compound & space group & case & functional & remark & low-frequency dielectric constant & experiment \\
\hline
Ti$_2$Rh$_2$BiAs & P-4m2 & - & r²SCAN & doubtful & 28 & - \\
BaSrBi$_2$O$_2$S$_3$ & Cm & - & GGA-PBEsol & - & 40 & - \\
RbK₂ReO₄ & No. 82 & at a pressure of 10 GPa & GGA-PBEsol & - & 6 & - \\
ZnSe & R3m & - & GGA-PBEsol & doubtful & 10 & ZnSe (F-43m): static permittivity = 9.1 (clamped) \\
Be$_2$Zn$_3$S$_4$Se & I-4m2 & +2.4% shear strain between [100] and [001] & GGA-PBEsol & - & 9 & - \\
Ba3HfZr2O9 & P-3m1 & - & r2SCAN+D3(BJ)-ATM & - & 45 & - \\
SrZn$_2$F$_6$ & P-31m & - & GGA-PBEsol & - & 8 & - \\
SrAs$_2$Sc$_2$O$_7$ & R32 & - & GGA-PBEsol & - & 8 & - \\
RbHg2InSe4 & I222 & on the lattice of CsHg2InSe4 & r²SCAN & - & 8 & - \\
GaB5P6 & P31m & - & GGA-PBEsol & doubtful & 10 & - \\
CsHF & C2/m & +1.5% uniaxial strain along [100], other dimensions held & GGA-PBEsol & - & 7 & - \\
CsSiTe3 & P-1 & - & GGA-PBEsol & doubtful & 17 & - \\
ZnZrF$_6$ & R-3 & -1.6% uniaxial strain along [0001] & GGA-PBEsol & - & 7 & - \\
LuInO$_3$ & P2$_1$/m & - & r2SCAN+D3(BJ) & - & 9 & - \\
SrCaO$_2$ & I4$_1$/amd & -1.5% uniaxial strain along [110] & r²SCAN & - & 19 & - \\
CaZrPbO$_5$ & P-1 & - & r²SCAN & - & 31 & - \\